Computed values

Crystal  Symmetry  Case  Method  Remark  DOS near E_F (about ±0.4 eV) [states/eV per atom]
NbMoS4  P-6m2, no. 187  under +3% of biaxial strain in the (0001) plane  PBE+D3(BJ)  doubtful  0.378
B2 VMn  -  -  SCAN  doubtful: the average over energy may be far from the value at the Fermi level itself, and can even change the other way  0.349
YRu3Al2  P6/mmm, no. 191  Bi on the Al site, 1 in 12  DFT-PBEsol  doubtful: the average over energy may be far from the value at the Fermi level itself, and can even change the other way  1.107
MgHfB4  Pmmm, no. 47  Ti on the Hf site, 12.5% Ti  DFT-PBEsol  -  0.219